Simulation summary

Task: estimate the r2SCAN result for the (100) surface of VRu4Ge3 (I4/mmm) (6.3 Å film).
Answer: net magnetic moment μ 0.00 μB per atom

Q: What does r2SCAN give for a neutral Ag-on-Zr antisite (13-fold site) in Zr3AgZn2 (P4/mmm) (24-atom cell)?
A: The mean density of states in a window of roughly ±0.4 eV centred on E_F is 0.713 states/eV per atom.

Q: What does HSE06 give for a (1 0 0)-oriented surface of tetragonal Mn4Co3Ni (I4/mmm, No. 139) (10.0 Å film)?
A: The mean density of states in a window of roughly ±0.2 eV centred on E_F is 0.384 states/eV per atom, the spin polarisation in the vicinity of the Fermi level is -31.80 % and the largest local magnetic moment (spin contribution) is 3.962 μ_B.

Task: estimate the LDA result for substitutional Cu on the Cd site in orthorhombic ordered Cd0.25Zn0.75O (Pmn2_1, No. 31) (1 in 4).
Answer: theoretical energy of the lowest unoccupied state relative to the highest occupied state 0.000 eV

Q: What does r2SCAN give for a (11-20)-oriented surface of rhombohedral PbSnSe2 (R-3m, No. 166) (8.5 Å film)?
A: The IP is 4.52 eV.

Task: estimate the HSE06 result for monoclinic YBiO4 (C2/c, No. 15).
Answer: volume 13.1 A^3/atom

Task: estimate the r2SCAN result for rhombohedral V2GaC (R3m, No. 160).
Answer: cell parameter a 2.898 Å, lattice parameter c 19.40 Å, ρ 6.480 g/cm^3, average nearest-neighbor distance ⟨d_NN⟩ 2.181 Å and mean bond length at the C site for 6-fold coordination 2.014 Å
In experiments on V2GaC (P63/mmc), the density is 6.39 g/cm³ (theoretical density from lattice parameters).

Task: estimate the HSE06 result for a (10-10) film of Cs2CaCdI6 (about 7 Å thick, with Cl for the outermost I).
Answer: IP 6.02 eV

Task: estimate the LDA result for monoclinic Ca2HgBr6 (C2/m, No. 12).
Answer: electron effective mass 0.37 m_0

Q: What does OFR2 give for substitutional Pb on the In site (6-fold site) in orthorhombic In2BiSe4 (Imma, No. 74) (1 in 8)?
A: The mean density of states in a window of roughly ±0.4 eV centred on E_F is 0.200 states/eV per atom.

Q: What does HSE06 give for a (0 0 1)-oriented surface of orthorhombic Nb3Ru (Cmcm, No. 63) (6.8 Å film) (remark: doubtful: it includes the strain energy of another functional's geometry)?
A: The surface energy per unit area is 2.72 J m⁻².

Q: What does sX-LDA give for triclinic In6Al2P5As3 (P1, No. 1)?
A: The theoretical largest E_g near the Fermi energy is 0.990 eV and the theoretical energy of the lowest unoccupied state relative to the highest occupied state is 0.990 eV.